Crystal & Symmetry & experimental value & Method & Result \\
\hline
PdCu$_{2}$Zn & P4/mmm & - & r2SCAN meta-GGA & shear modulus 65 GPa; Young's modulus 173 GPa \\
Ta$_{4}$Ga$_{2}$C$_{3}$ & P$\bar{3}$m1 & - & r2SCAN meta-GGA & energy of formation -0.55 eV per atom \\
Ga2AlAs3 & Pmn21 & - & HSE06 hybrid DFT & calculated band gap 1.86 eV \\
AgIn26As26I & F-43m & - & HSEsol & volume 27.9 Å³ per atom \\
ordered CdTe$_{0.75}$Se$_{0.25}$ & I$\bar{4}$2m & - & HSE06 hybrid DFT & net moment 0.00 μB per atom \\
Ca8Ge15OsO40 & Pm & - & r2SCANh & energy of formation -2.23 eV per atom \\
TlGeS & P-3m1 & - & HSE06 hybrid DFT & calculated least direct gap 0.38 eV \\
cristobalite SiO$_{2}$ & P4$_{1}$2$_{1}$2 & density = 2.3 g/cm³ (cristobalite, tetragonal), cohesive energy = 6.377 eV per atom (α-cristobalite, 0 K) & r2SCAN meta-GGA & density 2.32 g/cm³; energy above competing phases 7 meV/atom; cohesive energy 6.46 eV/atom \\